- gas-phase reaction SnH3(OiPr) → SnH4 + Me2CO: r2SCAN-D4//PBE0-D3(BJ) (remark: not checked against measurements) activation enthalpy at 298 K (one step) 187.9 kJ/mol
- monoclinic HfO2(010) between TiN(001) electrodes with 3.7 more O per nm², O atom (bonded to 4 Hf at 2.15 to 2.40 Å; 4.3 Å into the monoclinic HfO2(010) from the electrode's outer plane) in a stack: LAK ΔSCF on r2SCAN geometries (remark: atoms' shifts narrowly missed their lab check; one small model of the interface; the shift's zero is unsure by a few tenths of an eV) core-level O 1s binding-energy shift (relative to the mean line 3 to 5.5 Å from the metal in the monoclinic HfO2(010)) 0.26 eV
- a-In-Ga-O (cation ratio In:Ga = 1:5), O atom (bonded to 3 In and 1 Ga; 3.67 Å from the defect) at interstitial H (charge +1; as a hydroxyl; nearest metals Ga at 2.3 Å, Ga at 2.4 Å, Ga at 2.5 Å, In at 3.1 Å and In at 3.2 Å): r2SCAN (remark: not checked against measurements; a learned potential made the glass; without the cell's charged background, about 0.2 eV higher per unit of positive charge; with the core hole its sign may differ) initial-state O 1s binding-energy shift (relative to its element's mean in the defect-free film) 0.13 eV, initial-state O 1s binding-energy shift (relative to the same atom without the defect) 0.23 eV
- the reaction TiH(NH2)Cl* → Ti(NH2)Cl* + H* on N/Ti-terminated TiN(100): rev-vdW-DF2 (remark: this method missed its lab check) activation barrier from the adsorbed reactant 1.23 eV
- [010] symmetric tilt grain boundary with (103) boundary plane in C11b MoSi2: r2SCAN (remark: not checked against measurements) work of separation 4.03 J/m²
- a-In–Ga–Zn–O with cation ratio In:Ga:Zn = 2:3:1, O atom (bonded to 1 In and 2 Ga at 1.88 to 2.13 Å), non-defective cell, melt-quench realization 1: LAK on r2SCAN geometries (remark: such values missed their lab check; a learned potential made the glass) quadrupole coupling C_Q of ¹⁷O 5.49 MHz
- loss of one H atom from adsorbed CH3 to the Cu(111) surface, leaving CH2* and H*: rev-vdW-DF2 (remark: not checked against measurements) reaction energy (each species adsorbed separately) 0.78 eV
- AlN(0001), with NH2 on three in four of the top Al atoms and NH3 on the rest, reaction Mo(MeCp)(CO)2(NO) → Mo(MeCp)(CO)(NO)* + CO (Mo(MeCp)(CO)2(NO) = dicarbonyl(methylcyclopentadienyl)(nitrosyl)molybdenum), 1.00 nm² cell, gas at 10 Pa: transition-state theory on rev-vdW-DF2//r2SCAN+rVV10 (remark: not checked against measurements; the polar slab has an unscreened field) Arrhenius activation energy of desorption of the gaseous product (250 °C) 0.09 eV, log10 of the rate constant of desorption of the gaseous product in s⁻¹ (250 °C) 12.7